According to rev-vdW-DF2, adsorbed Al(C2H5)3 on the aluminum-terminated (001) surface of θ-phase CuAl2 already carrying 4.1 C2H5 per square nanometer (slab area 1.46 × 10⁻¹⁴ cm² per cell) (remark: the surface itself rearranges) has a maximum Al-C bond length within the adsorbate of 1.99 Å and a d_max(C-C) within the adsorbate of 1.54 Å.